Calculated properties

The (10-10) facet of Mg-Hf-Sn compound MgHfSn2 (space group R-3m) (film thickness 4.8 Å) was studied in r2SCAN meta-GGA (remark: doubtful), where its density of states within about 0.2 eV of the Fermi level equals 0.495 states/eV per atom.

The (1 0 1) facet of Zr-Ga compound Zr5Ga3 (space group I4/mcm) (film thickness 11.9 Å) was studied in N12, where its density of states within about 0.2 eV of the Fermi level equals 1.238 states/eV per atom.